Calculated properties

With r²SCAN, we obtain for MnRhAs2 (Pmc2_1) an average Mn Bader charge of 0.83 e, an average Rh Bader charge of -0.10 e and an average As Bader charge of -0.36 e.
With r²SCAN, we obtain for Mn2FeAl (Imm2) a theoretical energy gap of 0.00 eV.